{"compound": "Ta at the Σ5 (001) twist grain boundary in fcc Ir", "system": "substituting for Ir, 2.71 solute atoms per nm²", "method": "LAK + Landauer transport", "remark": "the same calculation in r2SCAN missed its lab check on pure metals' clean boundaries; may not be converged", "added area-specific resistance vs. the undoped boundary [fΩ m²]": 0.167, "Sharvin-corrected specific resistance [fΩ m²]": 0.790, "R̄ [%]": 61.1, "conductance per area from the Landauer formula [×10¹⁵ S/m²]": 0.7741}
{"compound": "HfO2(-111) (monoclinic, hydroxylated, 2.3 terminal OH nm⁻² + 2.3 bridging OH nm⁻²)", "system": "surface Hf atom (bonded to 6 O, and to N of the adsorbate; 1.5 Å below the adsorbate-free surface's top heavy atom; one of 2 alike) beside intact adsorbed W(NtBu)2(NMe2)2, coverage = 0.57/nm2", "method": "r2SCAN ΔSCF on r2SCAN+rVV10 geometries", "remark": "its lab check passed, but had no case like this; at best metastable, as a reacted form is lower; less sure for a transition metal in a compound", "binding energy offset of the hafnium 4f7/2 photoemission peak from the substrate's own peak [eV]": -0.06, "ΔBE_initial(Hf 4f7/2) vs. substrate peak [eV]": -0.05, "final-state (screening) contribution to the Hf 4f7/2 binding energy shift from the substrate line [eV]": -0.01}
{"compound": "solid Al(hmds)2(C7H13N)H (C7H13N has SMILES C1CN2CCC1CC2)", "system": "molecular crystal, SG P-1, 2 f.u./primitive cell, hypothetical packing modeled on the Ga analog", "method": "r2SCAN-D4//rev-vdW-DF2", "remark": "the same calculation in rev-vdW-DF2 missed its lab check on differences between like compounds", "ΔE_sub (static, no vibrations) [kJ/mol]": 129.5, "heat of sublimation at 298 K [kJ/mol]": 127.0, "static sublimation energy (D4 dispersion term only) [kJ/mol]": 91.2}
{"compound": "AlSb (F-43m) at a substitutional Zn doping level of 5.4×10²⁰ cm⁻³ (Al-site dopant fraction x = 3.12%)", "system": "neutral dopant superlattice, r2SCAN+rVV10 cell parameters of the undoped host", "method": "r²SCAN", "remark": "not checked against measurements", "⟨Δa/a⟩ expected on full cell relaxation [%]": -0.060, "linear lattice strain per unit dopant concentration [Å³]": -1.12, "calculated lattice-strain contribution to the doping-induced band gap change [eV]": -0.002}
{"compound": "reaction Al(CH3)3* → Al(CH3)2* + CH3* on Al-terminated γ-TiAl(110) precovered with 8.8 CH3 per nm²", "system": "periodic surface cell of 1.37 square nanometres", "method": "r2SCAN+rVV10//rev-vdW-DF2", "remark": "the same calculation in rev-vdW-DF2 missed its lab check on clean surfaces' barriers; the surface itself rearranges; an adsorbed state may be short-lived; it may split as it lands; the layer has a lower arrangement that the search missed; the saddle has no imaginary mode on a rigid slab; the layer rearranges into a higher form than its reference, and a lower one may exist; the search may have missed a lower arrangement of the layer; may include a further rebuilding of the surface; the layer is metastable; the slab's lower magnetic state isn't used", "ETS − EIS, with the adsorbed reactant as initial state [eV]": 1.53}
{"compound": "fluorinated monoclinic ZrO2(001), with 7.5 bridging F per nm²", "system": "etch step HCl(g) → Cl (on 1 Zr) + H (on 1 O) (HCl splitting its H-Cl bond, starting over Zr and O), lateral cell size: 1.07 nm²", "method": "r2SCAN+rVV10", "remark": "not checked against measurements; no saddle was found; the barrier from the intact adsorbed state is unknown", "Ea from the start of the path [eV]": 0.00}
{"compound": "(2×1) phase of H-covered Ge(001)", "system": "reaction GeH3(g) + H* → GeH4(g) (abstraction by a radical) at a surface Ge atom, 2.56 nm² simulation cell", "method": "rev-vdW-DF2//r2SCAN+rVV10", "remark": "not checked against measurements", "adsorption energy before reaction (negative if bound) [eV]": -0.16, "reaction energy ΔE, separated reactants → separated products [eV]": -0.67, "energy of the adsorbed products relative to the separated reactants, before desorption [eV]": -0.88, "product desorption energy [eV]": 0.21}
{"compound": "Mo(110) surface with a 1/2 ML (2×1) oxygen overlayer in threefold sites", "system": "reacted Hf(OtBu)4 (split into C12H27HfO3 (on O) and C4H9O (on Mo)), coverage = 0.55/nm2", "method": "r2SCAN on r2SCAN+rVV10 geometries", "remark": "other products may be lower", "WF after adsorption [eV]": 4.23}